tetragonal Sr$_{2}$TeH$_{2}$ (space group No. 139)
functional: AFQMC
cohesive energy: 3.272 eV/atom

trigonal ordered W$_{0.5}$Mo$_{0.5}$SiC$_{2}$ (space group No. 156), -1% uniaxial strain along [0001]
functional: HSE06 hybrid DFT
density of states within about 0.2 eV of the Fermi level: 0.274 states/eV per atom
energy relative to the unstrained cell: 1.792 meV/atom
uniaxial stress, positive in tension: -4.670 GPa

monoclinic ZrCaGe$_{2}$O$_{7}$ (space group No. 5)
functional: r2SCAN meta-GGA
mean electronic relative permittivity: 3.417
long-wavelength refractive index (mean over directions): 1.849

AuAlO2 (space group Pna21)
functional: DFT-LDA
hole mass (harmonic mean over directions): 1.809 m_e